DFT results

Within r2SCAN+rVV10, TaSe₃ (tantalum triselenide) (P2₁/m) is found to have a volumetric mass density of 7.94 g cm⁻³, an E_hull (compound itself excluded from the hull) of -52 meV atom⁻¹, a cohesive energy Ec of 4.87 eV per atom and an electronic density of states at the Fermi level N(EF) of 0.15 per eV per atom. Within r²SCAN, CsTi₄Hg₄ (Cmmm) is found to have a V/N of 25 Å³/atom. Within r2SCAN+U, CoFe2RuO6 (R3) is found to have a V/N of 10 Å³/atom. Within HSE, GdCmO₃ (P3m1) is found to have a computed min. direct gap of 4.91 eV. BaNbO(IO3)5 (Cc) was studied in r2SCAN+rVV10, where its volumetric mass density equals 5.32 g cm⁻³, its E_hull (compound itself excluded from the hull) equals -12 meV atom⁻¹ and its cohesive energy Ec equals 3.75 eV per atom. Within r²SCAN, FeMoF₆ (R3̄) is found to have a ΔEf of -2.6 eV per atom. Within GGA-PBE, CsCrS₂ (R3̄m) is found to have a ΔEf of -0.9 eV per atom. Within r2SCAN+rVV10, Y₃PS₃ (R3c) is found to have a volumetric mass density of 4.50 g cm⁻³, an E_hull (compound itself excluded from the hull) of 45 meV atom⁻¹ and a cohesive energy Ec of 5.91 eV per atom. Sn2SiS4 (P21/c) was studied in r2SCAN+rVV10, where its V/N equals 24 Å³/atom. Within r²SCAN, SrNi₂P₄ (I4/mmm) is found to have a net magnetization of 0.0 μB/atom. Within r²SCAN, Sc₂CrBe₃ (P6₃/mmc) is found to have a shear modulus of 57 GPa and a Young's modulus of elasticity of 140 GPa. Within r²SCAN, CdMoO3(SO4) (P21) is found to have a shear modulus of 11.5 GPa and a Young's modulus of elasticity of 29 GPa. Within r2SCAN+rVV10, Ba₃P₁₄ (Pm) is found to have a net magnetization of 0.0 μB/atom. KVAs (P4/nmm) was studied in r²SCAN, where its V/N equals 25 Å³/atom. Sr3Al2P4 (C2/c) was studied in GGA-PBE, where its computed energy gap equals 1.4 eV. Within r2SCANh, CuIrS3 (Cmc21) is found to have a V/N of 16 Å³/atom.